* Bi1 Br1 Ca1 Se1 Te1 [C2/m, No. 12]: DFT-PBEsol mean electron mass 0.23 m_e
* Fe1 Ni5 [P4/mmm, No. 123]: DFT (LDA) density of states within about 0.2 eV of the Fermi level 1.373 states/eV per atom, spin polarisation near the Fermi level -71.76 %, largest spin moment on one atom 2.495 μB
* Cr3 N7 Ti2 Zr2 [R3m, No. 160], S dopant on a N site (site 4 of 7), 14.3% S: DFT (LDA) density of states within about 0.4 eV of the Fermi level 0.523 states/eV per atom, spin polarisation near the Fermi level 13.27 %, net spin moment of the cell 5.515 μB, largest spin moment on one atom 2.164 μB
* C2 Ce1 Co1 [Cc, No. 9]: DFT-PBEsol density of states within about 0.2 eV of the Fermi level 1.567 states/eV per atom